r2SCAN run on Al2NP (11-20) surface (space group P3m1, no. 156), 3.5 Å film finished: mean nearest-neighbour (NN) spacing = 1.902 Å, film thickness t from the outermost nuclear positions = 2.730 Å, min. internuclear distance = 1.772 Å